DFT results

non-crystalline InGaZnO4 formed by cooling at 270 kelvin per picosecond, O atom (bonded to 1 In, 1 Ga and 1 Zn; 3.59 Å from the defect) at interstitial H (charge +1; as a hydroxyl; nearest metals Ga at 2.3 Å, Zn at 2.5 Å, Zn at 2.6 Å, Ga at 2.6 Å and Zn at 2.8 Å) by r2SCAN meta-GGA (remark: such values missed their lab check; a learned potential made the glass; includes a lasting rearrangement of the glass) -> quadrupole coupling C_Q of ¹⁷O 5.00 MHz, field-gradient asymmetry η 0.53